compound, system, theory, remark, result
"(2×2)-O/Ru(0001), 0.25 ML in hcp hollow sites", "band of the rock of CH3 bonded to three Ru (the lower in wavenumber of 2 such; one mode per cell) at the reacting site after the step AlMe3 → AlMe2* + Me*, lateral cell size 1.0 nm²", rev-vdW-DF2, not checked against measurements; the product may have lower forms, out-of-plane IR intensity per cell 0.0 km/mol
amorphous InGaZnO4 with 6.9 OH per nm², "band of the O-H stretch of hydrogen-bonded OH bonded to Mo (one mode per cell) at the reacting site after the step O-MoO2Cl* + H2O → O-MoO2(OH)* + HCl (earlier: MoO2Cl2 binds at O-H and loses Cl as HCl), 1.2 nm² cell", r2SCAN+rVV10, "not checked against measurements; one small patch, and a learned potential made the glass; the product may have lower forms", out-of-plane IR intensity per cell 78 km/mol
β-Si3N4(0001) surface terminated with 6.0 NH2 and 6.0 NH per nm², "band of the rock of NH2 bonded to Hf and Si (mixed with the Si-N stretch of NH2 bonded to Hf and Si; one mode per cell) at the reacting site before the step N-HfCl(NH2)2* + NH3 → N-Hf(NH2)3* + HCl (earlier: HfCl4 binds at N-H and loses Cl as HCl, then NH3 replaces the grafted group's Cl with NH2, releasing HCl (twice)), lateral cell size 1.5 nm²", PBEsol, "not checked against measurements; less sure, as it couples to atoms that were held", out-of-plane IR intensity per cell 7.8 km/mol
amorphous SiO2 with a surface OH density of 4.1 nm⁻², "band of the bend of OH bonded to Si (mixed with the motion of the slab's own bonds; the 3rd highest in wavenumber of 3 such; 2 modes per cell) at the reacting site after the step O-H* + O-MoOCl3* → (O)2MoOCl2* + HCl (earlier: MoOCl4 binds at O-H and loses Cl as HCl), lateral cell size 1.5 nm²", r2SCAN+rVV10, "not checked against measurements; one small patch, and a learned potential made the glass; the product may have lower forms", out-of-plane IR intensity per cell 50 km/mol
otherwise H-terminated Si(110), "band of the Si-H stretch of SiH bonded to three Si (mixed with the Ge-H stretch of GeH3 bonded to Si; 3 modes per cell) at the reacting site after the step Ge2H6(g) → GeH3* + GeH3* (at two bonded surface atoms (bare Si and bare Ge)), lateral cell size 1.3 nm²", r2SCAN+rVV10, not checked against measurements; the product may have lower forms, out-of-plane IR intensity per cell 12 km/mol
AlN(10-10) surface with each top-layer Al capped by one OH and each top-layer N by one H, "band of the Al-O stretch of OH bonded to Al (2 modes per cell) at the reacting site after the step O-H* + MoO2Cl2 → O-MoO2Cl* + HCl, lateral cell size 0.9 nm²", rev-vdW-DF2, not checked against measurements; the product may have lower forms, out-of-plane IR intensity per cell 52 km/mol
"hydroxylated hexagonal La2O3(0001), with 10.0 OH per nm²", "band of the umbrella of CH3 bonded to Si (3 modes per cell) at the reacting site after the step O-H* + SiMe3(NMe2) → O-SiMe3* + HNMe2, 1.2 nm² cell", rev-vdW-DF2, not checked against measurements; one of several forms of this termination; the product may have lower forms, out-of-plane IR intensity per cell 16 km/mol
hydroxylated (001)-oriented monoclinic ZrO2 surface with 7.5 × 10¹⁴ bridging OH/cm², "band of the antisymmetric Si-C stretch of CH3 bonded to Si (mixed with the rock of CH3 bonded to Si; one mode per cell) at the reacting site after the step O-H* + SiMe3(NMe2) → O-SiMe3* + HNMe2, lateral cell size 1.1 nm²", rev-vdW-DF2, not checked against measurements; the product may have lower forms, out-of-plane IR intensity per cell 0.6 km/mol
bare molybdenum (110) substrate, "band of the in-plane vibration of H bonded to three Mo (mixed with the up-and-down vibration of H bonded to three Mo; the higher in wavenumber of 2 such; one mode per cell) at the reacting site after the step H2O → OH* + H* (H2O dissociates at a bond to H), lateral cell size 1.1 nm²", r2SCAN+rVV10, not checked against measurements; the product may have lower forms, out-of-plane IR intensity per cell 0.2 km/mol
hydroxylated (001)-oriented monoclinic HfO2 surface with 7.6 × 10¹⁴ bridging OH/cm², "band of the O-H stretch of OH bonded to two Hf (4 modes per cell), lateral cell size 1.1 nm²", PBEsol, not checked against measurements, out-of-plane IR intensity per cell 42 km/mol
hydroxyl-terminated α-Al2O3(0001) (15.3 μ-OH/nm²), "band of the antisymmetric C-H stretch of CH3 bonded to Si (4 modes per cell) at the reacting site before the step O-H* + O-SiMe2(NMe2)* → (O)2SiMe2* + HNMe2 (earlier: SiMe2(NMe2)2 binds at O-H and loses NMe2 as HNMe2), lateral cell size 1.4 nm²", r2SCAN+rVV10, not checked against measurements, out-of-plane IR intensity per cell 11 km/mol
"GaN(10-10), with one NH2 on each top Ga and one H on each top N", "band of the antisymmetric Hf-Cl stretch of Cl bonded to Hf (mixed with the skeletal bend at Ga bonded to four N; one mode per cell) at the reacting site after the step N-H* + HfCl4 → N-HfCl3* + HCl, 1.0 nm² cell", PBEsol, "not checked against measurements; the product may have lower forms; less sure, as it couples to atoms that were held; rough, from few k-points", IR intensity per cell summed over both in-plane directions 130 km/mol
uncovered TiN(100), "band of the rock of CH3 bonded to Si (mixed with the antisymmetric Si-C stretch of CH3 bonded to Si; the 2nd highest in wavenumber of 3 such; one mode per cell) at the reacting site after the step SiMe3Cl → SiMe3* + Cl*, lateral cell size 1.2 nm²", rev-vdW-DF2, not checked against measurements; the product may have lower forms, out-of-plane IR intensity per cell 1.2 km/mol
bare rhodium (111) substrate, "band of the C-H stretch of CH3 bonded to two Rh (the higher in wavenumber of 2 such; one mode per cell) at the reacting site after the step OMe* → O* + CH3* (earlier: OMe is adsorbed alone), lateral cell size 1.0 nm²", PBEsol, not checked against measurements; the product may have lower forms, out-of-plane IR intensity per cell 0.0 km/mol
bare iridium (111) substrate, "band of the scissor of CH2 bonded to C and Ir (one mode per cell) at the reacting site before the step ZnEt* → Zn* + Et* (earlier: ZnEt2 dissociates at its bond to Et), lateral cell size 1.0 nm²", rev-vdW-DF2, not checked against measurements, out-of-plane IR intensity per cell 0.1 km/mol